{"formula": "gaseous GaMe2Br", "case": "name: bromodimethylgallium", "xc": "binary-encounter-Bethe (BEB) theory on Hartree-Fock orbitals with an ωB97M-V threshold", "remark": "not checked against measurements", "maximum total electron-impact ionization cross section [Å²]": 12.8, "incident electron energy at maximum ionization cross section [eV]": 70}
{"formula": "gaseous LaCp", "case": "name: (cyclopentadienyl)lanthanum", "xc": "ωB97M-V without VV10//ωB97X-D3(BJ)", "remark": "a ground state's spin is unsure; spin-contaminated", "dipole moment [D]": 0.69}